First-principles data

formula & system & functional & remark & bulk energy of the parent phase with respect to monoclinic P21/c bulk [meV per cation] \\
\hline
substrate-free Hf₀.₅Zr₀.₅O₂ film with a thickness of 5 cation layers, cut parallel to the (111) plane of the polar Pca21 crystal & polarization along the c axis, alternating Hf/Zr layers, coverage of 6 H₂O per 45 Å² on each surface & r²SCAN on r²SCAN+rVV10 geometries & not checked against measurements & 54.6 \\
a free-standing (011) film of 8 cation layers cut from polar orthorhombic (Pca21) HfO2 & polar axis c, with 1 × (O replaced by NH) on each face per 37 Å² cell & LDA on r²SCAN+rVV10 geometries & not checked against measurements & 48.6 \\
t-ZrO₂ (110) slab in vacuum (P42/nmc, 6 cation layers) & 1 adsorbed NH₃ per face per 26 Å² surface unit cell, indices based on a 3.6 × 3.6 × 5.2 Å unit cell & r²SCAN+rVV10 & not checked against measurements & 60.9 \\